Computed values

Formula; Space group; Method; Atomic volume [Å3/atom]
LiCs2Ge3Sb; P2_13, #198; r2SCAN; 33.8
Al2MgLa2O7; P-42_1m, #113; r2SCAN; 13.9